Simulation summary

r²SCAN gives CaAg2Ge2 (I4/mmm) a density of states at the Fermi level of 0.27 per eV per atom.

r²SCAN predicts that ScNiRhAu (No. 47) has a density of states at the Fermi level of 0.75 per eV per atom.